- ZnGe3Sb2 (space group P-421m): r²SCAN rigidity modulus 25 GPa, modulus of elasticity in tension 66 GPa
- tetragonal Nb5Te4 (space group I4/m): r²SCAN rigidity modulus 42 GPa, modulus of elasticity in tension 107 GPa
- rhombohedral Ba3CeRuO6 (space group R-3c): r²SCAN rigidity modulus 49 GPa, modulus of elasticity in tension 127 GPa
- rhombohedral SiAsH (space group R3m): r²SCAN+rVV10 rigidity modulus 19 GPa, modulus of elasticity in tension 46 GPa
- cubic CoAlSi (space group F-43m): r²SCAN rigidity modulus 60.7 GPa, modulus of elasticity in tension 162 GPa
- rhombohedral PbSb2Te4 (space group R-3m): r²SCAN+rVV10 rigidity modulus 22 GPa, modulus of elasticity in tension 54 GPa
- tetragonal LaLu3Pd2 (space group P4/mmm): r²SCAN rigidity modulus 24 GPa, modulus of elasticity in tension 63 GPa
- monoclinic BaSi(PO4)2 (space group C2/m): r²SCAN rigidity modulus 62 GPa, modulus of elasticity in tension 150 GPa
- spinel MgRh2O4 (space group Fd-3m): r²SCAN rigidity modulus 58 GPa, modulus of elasticity in tension 157 GPa
- monoclinic BaNd2MnSeS4 (space group C2/m): r²SCAN rigidity modulus 31 GPa, modulus of elasticity in tension 80 GPa
- LaCuZnAs2 (space group P3m1): r²SCAN rigidity modulus 21 GPa, modulus of elasticity in tension 57 GPa
- cubic FeNiSb6 (space group Pn-3): r²SCAN rigidity modulus 62 GPa, modulus of elasticity in tension 151 GPa
- Sr2EuMgSi2O8 (space group P-1): r²SCAN rigidity modulus 64 GPa, modulus of elasticity in tension 161 GPa
- ZrCd2 (space group I4/mmm): GGA-PBEsol rigidity modulus 38 GPa, modulus of elasticity in tension 99 GPa
- rhombohedral AlSi2P (space group R3m): GGA-PBEsol rigidity modulus 52 GPa, modulus of elasticity in tension 131 GPa
- monoclinic TiO2 (space group C2/m): GGA-PBEsol rigidity modulus 39 GPa, modulus of elasticity in tension 100 GPa [lab value: TiO2 (phase not stated): Young's modulus = 283 GPa (298 K, isotropic average from single-crystal elastic constants); TiO2 (tetragonal): shear modulus = 113 GPa (293 K, polycrystal average from single-crystal data)]